{"compound": "RbKPb2As2", "space_group": "P3m1", "system": "Ba_Rb defect, 1 of 4 replaced", "method": "LDA", "calculated width of the largest electronic gap close to E_F [eV]": 0.471, "calculated energy separation between the highest filled and lowest empty states [eV]": 0.000}
{"compound": "InAl4As2Sb3", "space_group": "Cm", "method": "GW (G₀W₀@PBE)", "calculated energy gap [eV]": 1.33}